First-principles data

Calculations on Hf3ZrSi4 in Pm with r²SCAN yield a mean distance between the hafnium site and the 7 closest atoms of 2.753 Å.